First-principles data

Task: estimate the r2SCAN on HSE06 geometries result for C(O) in zincite (ZnO) (charge +1, spin 3/2, about C3v symmetry, nucleus: O with 4 Zn at 1.93 to 2.00 Å, 3.22 Å from the atom with the most spin, mean of 9 alike) (remark: this charge is never the stable one; in a test radical the isotropic part was over 25% off the all-electron value).
Answer: isotropic ¹⁷O HFCC -4.08 MHz and ¹⁷O anisotropic hfi parameter (A∥ − a)/2 -2.93 MHz

Q: What does transition-state theory on rev-vdW-DF2//r2SCAN+rVV10 give for RuO4 adsorbed on a full inhibitor layer of butanethiol (bound by BuSH → C4H9S* + ½ H2; 5.7 per nm²) on clean Ru(0001) (1.57 nm² of surface per supercell) (remark: not checked against measurements; each molecule is taken to wait as the bound ion; it binds more strongly between the inhibitors; the adsorbed precursor is ionized, so this holds only at about one per cell; with estimated vibrations)?
A: The activation energy of non-dissociative desorption at 250 °C (Arrhenius) is 0.88 eV, the common logarithm of k_des in s⁻¹ for the molecularly adsorbed species leaving intact at 150 °C is 4.9, the common logarithm of k_des in s⁻¹ for the molecularly adsorbed species leaving intact at 250 °C is 7.0 and the common logarithm of k_des in s⁻¹ for the molecularly adsorbed species leaving intact at 350 °C is 8.3.

Q: What does transition-state theory on ωB97M-V//PBE0-D3(BJ) with Lindemann falloff give for the gas-phase reaction SiH3F → SiHF + H2 (remark: this method missed its lab check on main-group rates)?
A: The log10 of the first-order rate constant in s⁻¹ at 300 °C under 100 Pa of N2 is -12.5.

Task: estimate the rev-vdW-DF2 result for the Si-terminated (112) slab of tetragonal MoSi2 with Sn substituted at one Si site 2.5 Å below the surface.
Answer: height of the tin atom over the uppermost atoms of the pristine surface -2.37 Å, shift of Sn from its lattice site 0.12 Å, shortest d(Sn–Si) 2.67 Å, shortest d(Sn–Mo) 2.68 Å, Bader charge on Sn 0.22 e and Δr_max (host atoms) 0.38 Å

Task: estimate the PBEsol on rescaled r2SCAN geometries result for a free-standing 0.6 nm diameter [110] nanowire of W (space group Im-3m) (8 atoms per repeat, 300 K, current along the wire) (remark: not checked against measurements).
Answer: ballistic conductance 4.29 G₀, ballistic conductance per unit cross-sectional area 1.18 ×10¹⁵ S/m², ballistic conductance per area normalized to the bulk value 1.30, ratio of electrical conductivity to that of the bulk for a common constant relaxation time 0.407 and majority-spin ballistic conductance fraction G_maj/(G_maj + G_min) 55 %

Task: estimate the harmonic transition-state theory on rev-vdW-DF2 result for the reaction Pt(CH2CHCH2)(CH2CCH2)* → Pt(CH2CHCH2)* + CH2CCH2* on Pt(111) (remark: this method missed its lab check on barriers; the saddle has no imaginary mode on a rigid slab).
Answer: 200 °C forward rate constant, log10(k/s⁻¹) 9.7, 300 °C forward rate constant, log10(k/s⁻¹) 10.2, 400 °C forward rate constant, log10(k/s⁻¹) 10.6 and log10 of the reverse reaction rate per site in s⁻¹ at unit coverages and 300 °C 9.5

Q: What does B2GP-PLYP-D3(BJ)//ωB97X-D3(BJ) give for the gas-phase dissociative ionization e⁻ + SnCl2(NH2)2 → SnCl2(NH2)⁺ + NH2 + 2 e⁻ (remark: not checked against measurements)?
A: The thermodynamic threshold energy at 0 K is 11.00 eV.

Q: What does r2SCAN + T-matrix and Boltzmann transport give for Sc(Ga) in zinc-blende GaAs (neutral, defect concentration 1 × 10²⁰ cm⁻³) (remark: this method missed its lab check)?
A: The κ_lat at 300 K with boundary scattering (L = 20 nm) is 5.94 W m⁻¹ K⁻¹, the κ_lat at 300 K with boundary scattering (L = 100 nm) is 11.5 W m⁻¹ K⁻¹ and the κ_lat at 300 K with boundary scattering (L = 1000 nm) is 18.8 W m⁻¹ K⁻¹.

Task: estimate the scalar-relativistic r2SCAN result for a pair of neutral Li and Pb atoms in vacuum (b = 0 trajectory on the lowest electronic state found, as a function of relative translational energy) (remark: not checked against measurements).
Answer: distance of closest approach at 300 eV 0.567 Å, distance of closest approach at 1000 eV 0.3669 Å and distance of closest approach at 3000 eV 0.2284 Å

Task: estimate the r2SCAN+rVV10 result for the reaction O-[C3H9Si]* + MoCl5 → O-MoCl4* + [C3H9Si]Cl at a full inhibitor layer of (dimethylamino)trimethylsilane (bound by SiMe3(NMe2) + H* → SiC3H9* + C2H7N; 2.8 per nm²), less one molecule per cell, on Cu2O(100) with 5.6 bridging OH per nm² (a model of copper's native oxide) (1.43 nm² cell) (remark: not checked against measurements; other bonds change too).
Answer: reaction energy from the separated reactants to the adsorbed products -1.48 eV and reaction energy to the fully separated products, referenced to the separated reactants -0.80 eV

Q: What does HSE06 give for monoclinic ZrO2 (P21/c) alloyed with Ba and Mo at 6.25% and 6.25% of the metal sites, respectively (0 GPa, Zr28Ba2Mo2O64 quasirandom supercell, single configuration) (remark: the monoclinic phase is strongly distorted)?
A: The tr(ε^S)/3 (static, relative) is 24.0, the minimum principal value of the static relative permittivity tensor at fixed strain is 18.9, the middle eigenvalue of the static dielectric tensor at fixed strain is 25.2 and the maximum principal static dielectric constant, strain-clamped is 27.9.

Q: What does rev-vdW-DF2 give for CHCHCHC on CsCl-type RuSi(110) terminated by both Ru and Si (remark: this method missed its lab check)?
A: The ΔE_form (ref. CH4(g) and H2(g)) is 5.06 eV.

Q: What does r2SCAN give for an O atom (bonded to 1 In and 3 Ga; to 1 In and 2 Ga without the defect; 3.44 Å from the defect) at an O vacancy holding one H (charge -1; as H on metal; the missing O was bonded to 1 In, 1 Ga and 2 Zn; nearest metals Ga at 2.0 Å, In at 2.1 Å, Zn at 2.3 Å, Zn at 2.4 Å and In at 3.6 Å) in amorphous InGaZnO4 (remark: not checked against measurements; a learned potential made the glass; it may ionize in a larger cell; metals trap two of the electrons, and in HSE06 such forms are almost never as stable as charge +1; without the cell's charged background, about 0.2 eV higher per unit of positive charge; with the core hole its sign may differ)?
A: The O 1s binding energy shift in the initial-state approximation, relative to the O mean in the pristine film is 0.21 eV and the initial-state O 1s core-level binding energy shift relative to the same atom in the defect-free structure is 0.37 eV.

Q: What does r2SCAN-D4/SMD//B3LYP-D4 with no outer waters give for the aqueous conversion of [MnF(OH)(H2O)4] (octahedral, sextet) to [MnF(OH)(H2O)3] (trigonal bipyramidal, sextet) (stoichiometry completed with H₂O(l)) (remark: not checked against measurements)?
A: The standard Gibbs energy change (ΔG°, 25 °C) is -5.4 kJ mol⁻¹.

Task: estimate the r2SCAN with spin–orbit coupling + Boltzmann transport with a constant mean free path result for monoclinic Ni2YB2 (space group C2/c) (relaxed using the r2SCAN functional, b the shortest axis and a the longest) (remark: the same calculation in r2SCAN missed its lab check; so anisotropic that a polycrystal's value can lie far from the mean).
Answer: Hall carrier density at 295 K from the absolute value of the average Hall coefficient 11.0 ×10²² cm⁻³ and Hall mobility μ_H at 295 K per nanometer of mean free path 0.360 cm²/(V s)

Task: estimate the r2SCAN result for Os(Si) in β-Si3N4 (total magnetization (μB): 2 for q = +2, 1 for q = +1) (remark: the spin is unsure; one charge would lose its carrier to a band; such energies were too low in their lab check).
Answer: classical (Franck-Condon) emission energy for radiative electron capture at charge +2 4.67 eV and vertical optical ionization energy, hole to the valence band, initial charge state +2 0.32 eV

Q: What does harmonic transition-state theory on rev-vdW-DF2 give for the reaction cyclo[CCHCHCHCHCH]* → cyclo[CCCHCHCHCH]* + H* on Mo/N-terminated β-Mo2N(001) (remark: this method missed its lab check on barriers)?
A: The 200 °C forward rate constant, log10(k/s⁻¹) is 9.8, the 300 °C forward rate constant, log10(k/s⁻¹) is 10.5, the 400 °C forward rate constant, log10(k/s⁻¹) is 10.9 and the log10 of the reverse reaction rate per site in s⁻¹ at unit coverages and 300 °C is 8.1.

Task: estimate the one-shot HSE06 on r2SCAN+rVV10 orbitals and geometries result for an unsupported ultrathin film of rutile-phase TiO2 (P42/mnm) consisting of 10 cation planes parallel to (001) (2×2 in-plane cell, uptake of 8 H2O per face per 84 Å²) (remark: the same calculation in r2SCAN+rVV10 missed its lab check).
Answer: γ_surf (mean of both faces, relative to the crystal and free H2O at 0 K) -0.1 J m-2 and binding energy per adsorbed H2O relative to the pristine film (negative for favorable binding) -0.955 eV

Task: estimate the r2SCAN+rVV10 result for aniline adsorbed on fluorinated monoclinic HfO2(001), with 7.6 bridging F per nm² (coverage 0.95 per nm², intact) (remark: one of several forms of this termination; the surface is metastable, as it has a lower form).
Answer: shortest interfacial N-Hf bond, adsorbate N to substrate Hf 2.38 Å, shortest H-bond distance r(H···O), adsorbate N-H donor 2.25 Å, largest change in C-N bond length on adsorption 0.049 Å, largest change in N-H bond length on adsorption 0.015 Å and largest C-C bond length change upon adsorption -0.010 Å

Q: What does HSE06 on r2SCAN geometries give for an O atom (bonded to 3 Ga; 3.72 Å from the defect) at an O vacancy (charge +2; the missing O was bonded to 3 Ga; nearest metals Ga at 2.4 Å, Ga at 2.4 Å, Ga at 3.0 Å, Ga at 3.2 Å and Ga at 3.5 Å) in amorphous Ga2O3 (remark: such values missed their lab check; a learned potential made the glass; includes a lasting rearrangement of the glass)?
A: The ¹⁷O quadrupolar coupling constant C_Q is 5.51 MHz.

Task: estimate the scalar-relativistic r2SCAN result for an isolated pair of neutral H and Cl atoms (lowest electronic state found, the interaction energy over the bare nuclei's repulsion) (remark: not checked against measurements).
Answer: Coulomb screening function at an internuclear distance of 0.6 Å 0.0765, Coulomb screening function at an internuclear distance of 0.7 Å 0.0427, Coulomb screening function at an internuclear distance of 0.8 Å 0.0185, Coulomb screening function at an internuclear distance of 0.9 Å 0.00156, Coulomb screening function at an internuclear distance of 1 Å -0.00995 and Coulomb screening function at an internuclear distance of 1.1 Å -0.0174

Q: What does LAK + Boltzmann transport with a constant mean free path give for LuNi4As2 (space group P42/mnm) (r2SCAN structure) (remark: the same calculation in r2SCAN missed its lab check; the mean Hall coefficient's sign depends on the scattering that is assumed; so anisotropic that a polycrystal's value can lie far from the mean)?
A: The ordinary Hall coefficient R_0 at 295 K in a weak field parallel to a (negative for electron-like carriers) is -2.45 ×10⁻¹⁰ m³/C, the 295 K low-field ordinary Hall coefficient (B along c, electrons negative, holes positive) is 0.765 ×10⁻¹⁰ m³/C and the orientationally averaged weak-field ordinary Hall coefficient at 295 K is -1.38 ×10⁻¹⁰ m³/C.

Q: What does scalar-relativistic Hartree-Fock give for a pair of neutral Tc and Os atoms in vacuum (state: lowest found, energy reference: free atoms) (remark: not checked against measurements; lacks spin-orbit coupling, which matters here)?
A: The interaction energy at a separation of 1.1 Å is 142.0 eV, the interaction energy at a separation of 1.2 Å is 86.19 eV, the interaction energy at a separation of 1.3 Å is 52.24 eV, the interaction energy at a separation of 1.4 Å is 31.76 eV, the interaction energy at a separation of 1.5 Å is 19.65 eV and the interaction energy at a separation of 1.6 Å is 12.67 eV.

Task: estimate the r2SCAN-D4//ωB97X-D3(BJ) result for the gas-phase electron-impact dissociative ionization e + RuOF4 → RuF4⁺ + O + 2e (remark: not checked against measurements; a ground state's spin is unsure).
Answer: thermodynamic threshold energy at 0 K 15.19 eV